Calculated properties

Ba2Ag4SnSb3 [P-4m2] was studied in r2SCAN+rVV10, where its real permittivity ε′ at 633 nm equals 7.3 and its imaginary part of the relative permittivity at 633 nm equals 8.9.

W5Mo [C2/m] was studied in r2SCAN meta-GGA, where its real permittivity ε′ at 633 nm equals 6.5 and its imaginary part of the relative permittivity at 633 nm equals 27.

Be4AuCu [F-43m, #216] was studied in r2SCAN meta-GGA, where its real permittivity ε′ at 633 nm equals -1.1 and its imaginary part of the relative permittivity at 633 nm equals 15.

NiZr3 [Cmcm, #63] was studied in r2SCAN meta-GGA, where its real permittivity ε′ at 633 nm equals -3.0 and its imaginary part of the relative permittivity at 633 nm equals 24.

Pd3Gd7 [P6_3mc, #186] was studied in r2SCAN meta-GGA, where its real permittivity ε′ at 633 nm equals -4.5 and its imaginary part of the relative permittivity at 633 nm equals 15.

Ba5In4 [C2/m] was studied in r2SCAN meta-GGA, where its real permittivity ε′ at 633 nm equals -0.63 and its imaginary part of the relative permittivity at 633 nm equals 15.

Within r2SCAN meta-GGA, Ru2B3 [P63/mmc] is found to have a real permittivity ε′ at 633 nm of 7.9 and an imaginary part of the relative permittivity at 633 nm of 12.

Within r2SCAN meta-GGA, AlPdRhSc [F-43m, #216] is found to have a real permittivity ε′ at 633 nm of -3.9 and an imaginary part of the relative permittivity at 633 nm of 9.1.

Within r2SCAN meta-GGA, Ru4Zr3Y [R-3m, #166] is found to have a real permittivity ε′ at 633 nm of 1.3 and an imaginary part of the relative permittivity at 633 nm of 20.

RuNi5Sc6 [Cmmm, #65] was studied in r2SCAN meta-GGA, where its real permittivity ε′ at 633 nm equals -1.2 and its imaginary part of the relative permittivity at 633 nm equals 7.6.

RhNi3Te8 [C2/m, #12] was studied in r2SCAN+rVV10, where its real permittivity ε′ at 633 nm equals -7.9 and its imaginary part of the relative permittivity at 633 nm equals 23.

Sn4Pd9La2 [P-3m1, #164] was studied in r2SCAN meta-GGA, where its real permittivity ε′ at 633 nm equals -6.3 and its imaginary part of the relative permittivity at 633 nm equals 8.4.